cesium auride (CsAu) in Fm-3m, (311) slab
functional: r2SCAN+rVV10
surface energy γ: 0.3 J m-2

Y2Ti4O11 in R-3c
functional: r2SCAN
E_f: -3.4 eV per atom

Sc3TiB8 in P6/mmm
functional: r2SCAN
shear modulus: 219 GPa
E-modulus: 488 GPa

Rb2CdZn2GeTe6 in P212121
functional: r2SCAN
mean atomic volume: 35 Å3/atom

SrPtBi in F-43m
functional: r2SCAN
mean atomic volume: 28 Å3/atom

YbMg5Pd in Cmcm
functional: r2SCAN
magnetic moment: 0.0 μB/atom

CuMnF6 in P-1
functional: r2SCAN+U
magnetic moment: 0.0 μB/atom

SrOs2RhIrB4 in P2
functional: r2SCAN
mass per unit volume: 11.57 g/cc
formation energy with respect to competing phases: 74 meV/atom
cohesive energy: 6.54 eV per atom
total DOS at the Fermi energy: 0.15 per eV per atom

CdIr2Se4 in P-3m1
functional: r2SCAN
mass per unit volume: 8.02 g/cc
formation energy with respect to competing phases: 141 meV/atom
cohesive energy: 3.98 eV per atom

Mg4HgCd3 in I4/mmm
functional: r2SCAN
E_f: -0.1 eV per atom

ScAsS3 in P21/m
functional: HSE06
computed lowest direct bandgap: 1.90 eV

K3TaNb2B6O18 in Pc
functional: HSE06, on the structure from r2SCAN, of the electrons alone, at long wavelengths
birefringence Δn calculated with HSE06: 0.018
n (HSE06): 1.737